rhombohedral CdZnO2 in R3m, rhombohedral, uniaxial strain ∥ [0001]: +1%
functional: DFT-PBE
calculated band gap: 0.00 eV

trigonal BeCl2 in P-3m1, trigonal
functional: r²SCAN+D3(BJ)
calculated band gap: 6.49 eV

rhombohedral HgCdSTe in R3m, rhombohedral
functional: PET-OMat-S (machine-learned potential)
lowest optical phonon at the zone centre (negative if imaginary): 14.89 cm⁻¹

tetragonal Ni4CuIn5 in P4/m, tetragonal
functional: DFT (r2SCAN)
density: 9.393 g/cm³
mean distance to the nearest neighbour: 2.686 Å
lattice constant a: 7.004 Å
lattice constant c: 3.144 Å
mean distance from the In site to its first shell of neighbours: 2.876 Å

monoclinic Pt2Ni2GeSi3 in Pm, monoclinic, -1.6% equibiaxial strain in (001)
functional: SevenNet-0 (machine-learned potential)
energy relative to the unstrained cell: 3.607 meV/atom
mean in-plane stress, positive in tension: -2.550 GPa

chalcopyrite CdGeAs2 in I-42d, tetragonal, -0.75% equibiaxial strain in (001)
functional: DFT-PBEsol
lowest optical phonon at the zone centre (negative if imaginary): 41.24 cm⁻¹

orthorhombic MgAg2 in Cmcm, orthorhombic
functional: EAM (force field)
volume: 18.7 Å³ per atom

Ga2NAs in Pmn21
functional: DFT (r2SCAN)
density of states within about 0.2 eV of the Fermi level: 0.022 states/eV per atom

orthorhombic LuGaPAs in Pmm2, orthorhombic, -0.8% equibiaxial strain in (010)
functional: PBE0@PBE
calculated band gap: 1.56 eV

tetragonal Ba2SnTiO6 in P4/mmm, tetragonal, P = 4 GPa
functional: r²SCAN+rVV10
calculated smallest direct gap: 2.477 eV

Ga-I, -3% equibiaxial strain in (001)
functional: PET-OMAD-S (machine-learned potential)
lowest optical phonon at the zone centre (negative if imaginary): 82.32 cm⁻¹

GeSb2STe3, free-standing 2D crystal, +1.6% uniaxial strain along the shortest lattice vector
functional: hybrid DFT (HSE06)
remark: doubtful
electron affinity: 4.27 eV

trigonal Cs3As5O9 in P31m, trigonal
functional: DFT-PBE
calculated smallest direct gap: 3.205 eV

zinc-blende GaSb in F-43m
functional: PBE+D3(BJ)
volume: 28.8 Å³ per atom

orthorhombic Ga6SbBi5 in Pmm2, orthorhombic
functional: DFT-PBEsol
calculated band gap: 0.00 eV

cubic SrHfMoO6 in F-43m, cubic
functional: PET-MAD-S 1.6 (machine-learned potential)
remark: without LO-TO splitting
highest zone-center phonon frequency: 936 cm⁻¹